Simulation summary

Crystal; Symmetry; Case; Functional; Result
4H-silicon carbide; -; +2% biaxial (11-20) strain at constant perpendicular cell length; MACE-MPA-0 (machine-learned potential); "energy relative to the unstrained cell 14.25 meV/atom; mean in-plane stress, positive in tension 10.39 GPa"
ScGeSbTe4; R3m; +2% biaxial strain in the (0001) plane; rVV10; "energy relative to the unstrained cell 5.077 meV/atom; mean in-plane stress, positive in tension 1.284 GPa"
MnP-type vanadium arsenide; -; (010)-plane biaxial strain: +2%; MACE-MPA-0 (machine-learned potential); "energy relative to the unstrained cell 9.577 meV/atom; mean in-plane stress, positive in tension 4.845 GPa"
hexagonal-diamond germanium; P6_3/mmc, #194; -2.25% strain along [11-20], no Poisson relaxation; GFN1-xTB (tight binding); "energy relative to the unstrained cell 4.835 meV/atom; uniaxial stress, positive in tension -2.925 GPa"
perovskite cesium cadmium fluoride; -; (001)-plane biaxial strain: +1%; DFT (PBEsol); "energy relative to the unstrained cell 0.987 meV/atom; mean in-plane stress, positive in tension 1.186 GPa"
monoclinic ordered Cd0.5Zn0.5Se0.75Te0.25; Cm, #8; (001)-plane biaxial strain: -3%; r2SCAN meta-GGA; "energy relative to the unstrained cell 11.94 meV/atom; mean in-plane stress, positive in tension -2.306 GPa"
SnGeSi2O8; C2; +3% biaxial strain in the (001) plane, other dimensions held; DFT (PBE); "energy relative to the unstrained cell 3.774 meV/atom; mean in-plane stress, positive in tension 1.211 GPa"
rhombohedral ordered Ga0.5Al0.5P; R3m, #160; (11-20)-plane biaxial strain: +3%; MACE-MPA-0 (machine-learned potential); "energy relative to the unstrained cell 19.41 meV/atom; mean in-plane stress, positive in tension 4.878 GPa"